3C-SiC (space group F-43m), Cl on C's site | DD-RSH-CAM | nearest-neighbour Cl–Si distance, charge state +3 2.27 Å | displacement of Cl from the lattice site in charge state +3 0.00 Å | nearest-neighbour Cl–Si distance, charge state +2 2.29 Å | displacement of Cl from the lattice site in charge state +2 0.00 Å | nearest-neighbour Cl–Si distance, charge state +1 2.31 Å | displacement of Cl from the lattice site in charge state +1 0.01 Å
zircon-type HfSiO4, Cl_O center | DFT-HSE06 | nearest-neighbour Cl–Si distance, charge state +1 2.06 Å | displacement of Cl from the lattice site in charge state +1 0.15 Å | nearest-neighbour Cl–Hf distance, charge state -1 2.38 Å | displacement of Cl from the lattice site in charge state -1 0.24 Å